r²SCAN run on Sc2MnNiGa4 (Amm2, #38) finished: B0 = 104 GPa
r²SCAN run on GaSnO(BO3) (Pnma, #62) finished: theoretical band gap = 3.43 eV
r2SCAN+rVV10 shifted to the HSE06 gap run on C12H15FN2O4 (C2, #5) finished: E_onset (direct absorption, α = 1/μm) = 4.42 eV, theoretical onset–gap separation (E_onset − E_gap) = 0.00 eV, E_onset (direct absorption, α = 10/μm) = 4.43 eV, 589 nm absorption coefficient due to k-conserving transitions = 0.00 per μm, η_max of an ideal 0.5 μm thick solar cell (direct transitions only) = 0.0 %
r2SCAN shifted to the HSE06 gap run on Mg2TeSe (R-3m, #166) finished: theoretical onset–gap separation (E_onset − E_gap) = 1.15 eV, E_onset (direct absorption, α = 10/μm) = 3.71 eV, 589 nm absorption coefficient due to k-conserving transitions = 0.094 per μm, η_max of an ideal 0.5 μm thick solar cell (direct transitions only) = 6.9 %
r²SCAN run on CaMgAl (Imma, #74) finished: Mg quadrupolar coupling constant CQ (absolute value) = 0.999 MHz, highest Mg NQR frequency = 0.266 MHz, EFG tensor eigenvalue Vzz for Al = 1.11 ×10²¹ V/m², Al-site field-gradient asymmetry parameter = 0.06, Al quadrupolar coupling constant CQ (absolute value) = 3.94 MHz, highest Al NQR frequency = 1.18 MHz
r2SCAN+rVV10 run on Y8SiTe4S3 (R-3m, #166) finished: average QTAIM atomic volume of Y = 16.3 Å^3, average QTAIM atomic volume of Si = 33.5 Å^3, average QTAIM atomic volume of Te = 39.1 Å^3, average QTAIM atomic volume of S = 28.3 Å^3
r2SCAN+rVV10 run on C12H10CuN4O4 (P21/c, #14) finished: width of the fully spin-polarized energy window below the VBM = 0.11 eV, conduction band edge splitting ΔEc between spin channels = 0.83 eV
r2SCAN+U+rVV10 run on KTi2Br8 (P-1, #2) finished: electron effective mass for density of states calculations = 7.1 m_e, effective conduction band density of states (300 K) = 4.7e+20 cm^-3, energy separation to the next conduction band of the same spin = 0.00 eV, hole mass = 17 m_e, effective hole mass for density of states calculations = 7.7 m_e, valence-band effective DOS at room temperature = 5.3e+20 cm^-3
r²SCAN run on LaTiSi (P4/nmm, #129) finished: total magnetic moment per atom = 0.00 μ_B/atom
r²SCAN run on MnGa2S4 (P-42m, #111) finished: ab-plane hole mass = 0.81 m_e, mh* along c = 2.2 m_e
r²SCAN run on Y6Mg3Zn (P21/m, #11) finished: closest Y–Zn contact distance = 2.98 angstrom, closest Y–Mg contact distance = 3.17 angstrom
r²SCAN run on V4WMo (F-43m, #216) finished: imaginary dielectric function ε2 (interband only) at 3 eV = 20, imaginary dielectric function ε2 (interband only) at 5 eV = 15
r²SCAN run on Li2Rh (P6/mmm, #191) finished: occupation n_4d per Rh atom = 8.6, Rh 4d-band center vs. EF (occupied states) = -2.11 eV
r2SCAN shifted to the HSE06 gap run on NaYSiS4 (P21/m, #11) finished: refractive index at 589 nm approximately along c* = 2.24, refractive index for 589 nm light polarised parallel to the b-axis = 2.27, principal refractive index at 589 nm (8° from a) = 2.33
r²SCAN run on Sr2NiAuN (P4/mmm, #123) finished: wavelength of the reflectance dip = 410 nm, R at the reflectance dip = 30 %
r2SCAN+U+rVV10 run on Ca3Fe2O5Cl2 (I4/mmm, #139) finished: CBM effective mass = 26.00 m_e
r²SCAN run on Mn5PdPt6 (Immm) finished: occupation n_3d per Mn atom = 5.5, Mn 3d-band center vs. EF (occupied states) = -3.13 eV, occupation n_4d per Pd atom = 9.3, Pd 4d-band center vs. EF (occupied states) = -2.76 eV, occupation n_5d per Pt atom = 9.1, Pt 5d-band center vs. EF (occupied states) = -3.35 eV
r2SCAN+rVV10 run on C26H20Eu2N4O18 (P-1) finished: elastic tensor component C45 = -0.1 GPa, elastic tensor component C46 = -6.9 GPa, elastic tensor component C56 = 0.9 GPa
r²SCAN run on TiNb2V (P4/mmm) finished: closest Nb–V contact distance = 2.75 angstrom, closest Ti–Nb contact distance = 2.85 angstrom
r²SCAN run on Ti2PtAgAl2 (P-6m2, #187) finished: logarithmic volume derivative of the magnetic moment = 0.68, modulus of hydrostatic compression = 141 GPa
r2SCAN+rVV10 run on K2TlCeS4 (P2/m, #10) finished: magnetic moment on the cerium atom = 0.73 μ_B
r²SCAN run on Cs4AmO4 (C2/m, #12) finished: magnetisation μ0M = 0.26 T
r2SCAN+rVV10 run on Y8BiSb3Te4 (R-3m, #166) finished: Bader partial charge averaged over Y sites = 1.69 e, Bader partial charge averaged over Bi sites = -1.77 e, Bader partial charge averaged over Sb sites = -1.89 e, Bader partial charge averaged over Te sites = -1.52 e
r2SCAN+rVV10 run on La4AsSe3 (Cmmm, #65) finished: E_form = -2.20 eV per atom
r2SCAN+rVV10 run on EuGdAgTe3 (P21/m, #11) finished: theoretical SOC-corrected band gap = 0.00 eV
r²SCAN run on Y3Pd2Cu (P21/m, #11) finished: ρλ along the worst axis = 27.0 ×10⁻¹⁶ Ω m²
r²SCAN run on MgAg3Au2 (Cmmm) finished: Re(ε) at 633 nm = -16, imaginary permittivity ε″ at 633 nm = 4.9
r²SCAN run on CmAlH6 (R-3m, #166) finished: E_form = -0.33 eV per atom
r2SCAN+rVV10 run on PrAuSb2 (P4/nmm, #129) finished: occupation n_5p per Sb atom = 3.5, Sb 5p-band center vs. EF (occupied states) = -2.92 eV
r²SCAN run on IrGaGe (F-43m, #216) finished: Bader partial charge averaged over Ir sites = -1.22 e, Bader partial charge averaged over Ga sites = 0.74 e, Bader partial charge averaged over Ge sites = 0.49 e
r²SCAN run on SrPdIn (C2/m) finished: imaginary dielectric function ε2 (interband only) at 3 eV = 6.6, imaginary dielectric function ε2 (interband only) at 5 eV = 4.1
r2SCAN+rVV10 run on C14H14N4S4 (C2/c, #15) finished: CBM effective mass = 3.40 m_e